Calculated properties

With r²SCAN-D4//ωB97X-D3(BJ), we obtain for the gas-phase dissociative electron attachment e⁻ + GeMe3(OiPr) → GeMe2(OiPr) + CH3⁻ (remark: not checked against measurements) a thermochemical threshold energy at 0 K of 3.24 eV.

With PBE0-D3(BJ)//ωB97X-D3(BJ), we obtain for the gas-phase protolysis Ni(CH2CHCH2)Cp + CH3OH → Ni(CH2CHCH2)(CH3O) + CpH (remark: the same calculation in ωB97M-V missed its lab check on transition metals' reaction enthalpies) a reaction enthalpy at 298 K of 133.1 kJ/mol.

Calculations on an O atom (bonded to 2 Ga and 1 Zn; 2.92 Å from the defect) at interstitial H (charge +1; as a hydroxyl; nearest metals Ga at 2.4 Å, Zn at 2.4 Å, Ga at 2.6 Å, In at 2.9 Å and Ga at 3.1 Å) in amorphous In-Ga-Zn oxide (In:Ga:Zn = 1:3:6) with r2SCAN (remark: such values missed their lab check; a learned potential made the glass) yield a quadrupole coupling C_Q of ¹⁷O of 4.66 MHz and a field-gradient asymmetry η of 0.87.

With r²SCAN+rVV10, we obtain for the reaction O-SiH2I* + H2O → O-SiH2(OH)* + HI (co-reactant's ligand exchange; following O-H* + SiH2I2 → O-SiH2I* + HI; the grafted Si is bonded to one O of the surface) on amorphous SiO2 with 4.1 OH per nm² (1.45 nm² cell) (remark: one patch of a glass that a learned potential made) a length of the new Si-O bond in the product of 1.64 Å and a length of the new H-O bond in the product of 0.98 Å.